Computed values

monoclinic Mg5 S2 Se3 Te1 Zn1 (space group Pm, #6)
functional: LAK
remark: doubtful: it includes the strain energy of another functional's geometry
energy of formation: -1.31 eV per atom

trigonal Al2 Co3 Fe1 (space group P3̄m1, #164)
functional: PBE
remark: doubtful: it includes the strain energy of another functional's geometry
energy of formation: -0.42 eV per atom

trigonal C6 Ge1 Si5 (space group P31m, #157)
functional: PBEsol
energy of formation: -0.17 eV per atom

MoWSe4 (space group C2/m)
functional: rev-vdW-DF2
remark: doubtful: it includes the strain energy of another functional's geometry
energy of formation: -0.59 eV per atom

rhombohedral Mg1 O6 Si2 Zn1 (space group R3, #146)
functional: RPBE
remark: doubtful: it includes the strain energy of another functional's geometry
energy of formation: -2.23 eV per atom

Bi1 O2 S4 Sb3, nanosheet
functional: r2SCAN
energy of formation: -0.64 eV per atom

trigonal Au3 Cu1 Sn4 (space group P3̄m1, #164)
functional: r2SCAN
remark: doubtful: it includes the strain energy of another functional's geometry
energy of formation: -0.12 eV per atom

ZnAlGaSe4 (space group I-4)
functional: MACE-MPA-0 (machine-learned potential)
energy of formation: -0.75 eV per atom

Hf1 S3 Se1 Sn1, nanosheet
functional: PBEsol
remark: doubtful: it includes the strain energy of another functional's geometry
energy of formation: -0.91 eV per atom

trigonal ordered In₀.₂₅Al₀.₇₅P (space group P3m1, #156)
functional: LDA
remark: doubtful: it includes the strain energy of another functional's geometry
energy of formation: -0.50 eV per atom

trigonal Cd1 Hg1 Se1 Te1 (space group P3m1, #156)
functional: SevenNet-0 (machine-learned potential)
energy of formation: -0.35 eV per atom

rhombohedral Co6 Pd1 Pt1 Si8 (space group R3, #146)
functional: r2SCAN+rVV10
remark: doubtful: it includes the strain energy of another functional's geometry
energy of formation: -0.42 eV per atom

monoclinic Nb1 O8 Sc2 Ta1 (space group P2, #3)
functional: MACE-MPA-0 (machine-learned potential)
energy of formation: -3.28 eV per atom

monoclinic Bi4 Ge1 Sn1 Te8 (space group C2/m, #12)
functional: LDA
remark: doubtful: it includes the strain energy of another functional's geometry
energy of formation: -0.19 eV per atom

galena (PbS)
functional: PBE
remark: doubtful: it includes the strain energy of another functional's geometry
energy of formation: -0.54 eV per atom
expt.: formation enthalpy -100.4 kJ/mol (298 K)

tetragonal O8 Si1 Sn1 Ti1 Zr1 (space group I4̄m2, #119)
functional: PBE
energy of formation: -2.48 eV per atom

Ge6 S5 Te1, nanosheet
functional: PW91
energy of formation: -0.20 eV per atom

trigonal Hf1 S1 Te1 (space group P3m1, #156), nanosheet, 1L
functional: PBE+D3(BJ)
energy of formation: -1.13 eV per atom

monoclinic Pt1 S2 Se2 Zr1 (space group Pm, #6), nanosheet, 1L
functional: LDA
remark: doubtful: it includes the strain energy of another functional's geometry
energy of formation: -0.89 eV per atom

monoclinic Ga4 In2 P1 Sb5 (space group Pm, #6)
functional: RPBE
remark: doubtful: it includes the strain energy of another functional's geometry
energy of formation: -0.19 eV per atom

orthorhombic ordered HgSe₀.₅Te₀.₅ (space group Pmc2₁, #26)
functional: r2SCAN+D3(BJ)
remark: doubtful: it includes the strain energy of another functional's geometry
energy of formation: -0.18 eV per atom

rhombohedral C3 Hf2 N1 Zr2 (space group R3̄m, #166)
functional: PBEsol
energy of formation: -1.26 eV per atom

hexagonal B3 C1 Dy1 La1 Ru6 (space group P6̄m2, #187)
functional: r2SCAN+D3(BJ)-ATM
energy of formation: -0.37 eV per atom

InGa5P3Sb2As (space group Pm)
functional: PBEsol
energy of formation: -0.23 eV per atom